We ran vdW-DF2 on monoclinic SnPtS4 in C2/m and found that its direction-averaged hole mass mh (harmonic mean) is 0.557 m_0.
We ran LAK on Lu2Hf2O7 in C2/m and found that its direction-averaged hole mass mh (harmonic mean) is 1.730 m_0.